At the r²SCAN with HSE06's shift level, amorphous Ge50Si11Te39 (remark: a learned potential made the glass; this method failed a lab check: Tauc gap, between like materials) shows a calculated E_Tauc of 0.422 eV.